formula & system & theory & remark & result \\
\hline
amorphous Si3N4 with 4.3 F and 4.3 NH per nm² & surface Si atom (bonded to 4 N; 3.0 Å below the surface's top heavy atom; one of 7 alike) & PBEsol ΔSCF on r²SCAN+rVV10 geometries & its lab check passed, but had no case like this; one small patch, and a learned potential made the glass; the surface is metastable, as it has a lower form & Si 2p3/2 BE (vs. E$_{vac}$, one-point calibration to experiment) 106.87 eV \\
dehydrated a-SiO$_2$ (strained, exposed Si sites, 1.4 free OH nm⁻²) & surface Si atom (bonded to 4 O, and to N of the adsorbate; 1.5 Å below the adsorbate-free surface's top heavy atom) beside intact adsorbed SiMe3(NMe2), 0.69 nm⁻² coverage & HSE06 ΔSCF on r²SCAN+rVV10 geometries & its lab check passed, but had no case like this; one small patch, and a learned potential made the glass; the surface is metastable, as it has a lower form & BE(Si 2p3/2) relative to E$_{vac}$ of the surface prior to adsorption (single-line experimental calibration) 109.06 eV; binding energy offset of the silicon 2p3/2 photoemission peak from the substrate's own peak 0.21 eV \\
H-terminated Si(110) (one H per top-layer Si atom) & surface Si atom (bonded to 3 Si, and to C of the adsorbate; 0.1 Å above the adsorbate-free surface's top heavy atom) beside reacted C2H4 (turned into C2H5 (with H from the slab, on Si)), 0.80 nm⁻² coverage & HSE06 ΔSCF on r²SCAN+rVV10 geometries & other products may be lower & BE(Si 2p3/2) relative to E$_{vac}$ of the surface prior to adsorption (single-line experimental calibration) 104.09 eV; binding energy offset of the silicon 2p3/2 photoemission peak from the substrate's own peak 0.13 eV \\
clean α-Al$_2$O$_3$(0001) & Si atom (bonded to 2 H and 2 N, and to O of the surface) of intact adsorbed SiH2(NEt2)2, 0.73 nm⁻² coverage & PBEsol ΔSCF on r²SCAN+rVV10 geometries & its lab check passed, but had no case like this; partly dissociated, with a bond stretched by over 18% & BE(Si 2p3/2) relative to E$_{vac}$ of the surface prior to adsorption (single-line experimental calibration) 106.38 eV \\
clean (010) face of orthorhombic NiSi (Pnma, shortest axis b) & surface Si atom (bonded to 5 Ni; level with the surface's top heavy atom; one of 4 alike) & PBEsol ΔSCF on r²SCAN+rVV10 geometries & its lab check passed, but had no case like this; the thin slab distorts; the surface is metastable, as it has a lower form & Si 2p3/2 core-level binding energy (CLBE, Fermi-level reference, aligned to one measured peak) 99.70 eV; binding energy offset of the silicon 2p3/2 photoemission peak from the substrate's own peak -0.07 eV \\
bare CoSi2(111), ending in a Si-Co-Si trilayer & surface Si atom (bonded to 3 Co and 3 Si, and to F of the adsorbate; level with the adsorbate-free surface's top heavy atom) beside reacted BF3 (split into BF2 (on Co) and F (on Si)), coverage 0.91 per nm² & PBEsol ΔSCF on r²SCAN+rVV10 geometries & its lab check passed, but had no case like this; other products may be lower & Si 2p3/2 core-level binding energy (CLBE, Fermi-level reference, aligned to one measured peak) 99.85 eV; binding energy offset of the silicon 2p3/2 photoemission peak from the substrate's own peak 0.28 eV \\
Ru(0001) surface with a 1/4 ML p(2×2) oxygen adlayer in hcp hollow sites & Si atom (in SiH; bonded to H, and to O and 2 Ru of the surface) of reacted SiH3 (split into SiH2 (on O and Ru) and H (on Ru)), 0.99 nm⁻² coverage & PBEsol ΔSCF on r²SCAN+rVV10 geometries & its lab check passed, but had no case like this; other products may be lower & Si 2p3/2 core-level binding energy (CLBE, Fermi-level reference, aligned to one measured peak) 99.77 eV \\
clean (0001) surface of cobalt & Si atom (in H5NSi3; bonded to 2 H and N, and to 3 Co of the surface; one of 2 alike) of reacted trisilylamine (split into H8NSi3 (on Co) and H (on Co)), 1.19 nm⁻² coverage & r²SCAN ΔSCF on r²SCAN+rVV10 geometries & its lab check passed, but had no case like this; other products may be lower & Si 2p3/2 core-level binding energy (CLBE, Fermi-level reference, aligned to one measured peak) 100.03 eV \\
amorphous InGaZnO$_4$ with 6.9 OH groups/nm² & Si atom (in C2H6Si; bonded to 2 C, and to 2 O of the surface) of the adsorbed product of the step O-H* + O-SiMe2(NMe2)* → (O)2SiMe2* + HNMe2 (earlier: SiMe2(NMe2)2 binds at O-H and loses NMe2 as HNMe2), 0.86 nm⁻² coverage & HSE06 ΔSCF on r²SCAN+rVV10 geometries & its lab check passed, but had no case like this; one small patch, and a learned potential made the glass; the surface is metastable, as it has a lower form; the product may have lower forms & BE(Si 2p3/2) relative to E$_{vac}$ of the surface prior to adsorption (single-line experimental calibration) 105.61 eV \\